Calculated properties

DD-PBE0 on HSE06 geometries gives a zinc–chromium defect pair ($\mathrm{Zn_{Si}}$–$\mathrm{Cr_{i}}$) in silicon (charge +1, spin 3/2, about C3v symmetry, nucleus: Si with 4 Si at 2.36 to 2.40 Å and 1 Cr at 2.87 Å, 2.87 Å from the atom with the most spin, mean of 3 alike) (remark: may be spin-contaminated; the isotropic part lacks core polarization) an isotropic hyperfine interaction with the ²⁹Si nucleus of -1.31 MHz and an anisotropic ²⁹Si hyperfine constant b (A∥ = a + 2b) of -1.50 MHz.
PBEsol on HSE06 geometries predicts that a boron–sulfur defect pair ($\mathrm{B_{Si}}$–$\mathrm{S_{C}}$) in 4H-silicon carbide in P6$_3$mc, no. 186 (4H polytype, charge 0, spin 1/2, on the hexagonal site of C and the hexagonal site of Si, about Cs symmetry, nucleus: Si with 4 C at 1.88 to 1.90 Å, 2.83 Å from the atom with the most spin) (remark: the cell is far too small for this state; sensitive to the k-mesh; the isotropic part lacks core polarization) has an isotropic hyperfine interaction with the ²⁹Si nucleus of 0.84 MHz and an anisotropic ²⁹Si hyperfine constant b (A∥ = a + 2b) of -1.73 MHz.